Calculated properties

| Compound | Space group | Theory | Remark | Net magnetic moment [μB per atom] |
|---|---|---|---|---|
| Sr2ThC6 | C2/c | r²SCAN+rVV10 | - | 0.00 |
| kuramite SnCu3S4 | - | r2SCAN meta-GGA | - | 0.00 |
| CeNi4In | F-43m | r2SCAN meta-GGA | - | 0.06 |
| Ba2CaO6 | Immm | r²SCAN+rVV10 | - | 0.00 |
| Pt2IrNi2 | I4mm | r2SCAN meta-GGA | - | 0.00 |
| ordered Cs0.5Na0.5 | Fd-3m | r²SCAN+rVV10 | - | 0.00 |
| LiAsO3 (lithium metaarsenate) | C2/c | r²SCAN+rVV10 | - | 0.00 |
| SmIrSi | Pnma | r2SCAN meta-GGA | 4f moments left out | 0.00 |